DFT results

crystal & symmetry & system & method & formation enthalpy [eV per atom] \\
\hline
SrC4H4O6·H2O & P21 & - & r²SCAN+rVV10 & -1.23 \\
Si2BP & Pmm2 & - & r2SCAN & -0.06 \\
Li3PaO4 & I4/mmm & - & r2SCAN & -2.91 \\
Rh6Ru6BaSi6 & R-3m & spin-unpolarized & r2SCAN & -0.56 \\
Al3Co2 & P-3m1 & - & r2SCAN & -0.35 \\
Ti3C2 MXene & P63/mmc & - & r2SCAN & -0.81 \\
NiYH3 & Cmcm & - & r2SCAN & -0.57 \\
Li2CuSb & F-43m & - & r²SCAN+rVV10 & -0.47 \\
Ni2HfCe & Amm2 & - & r2SCAN & -0.33 \\
CdAg6F12 & R-3 & - & r2SCAN & -1.45 \\
V3LiO6 & P1 & - & r²SCAN+U+rVV10 & -2.48 \\
HfSbTe & Immm & - & HSE06 & -0.78 \\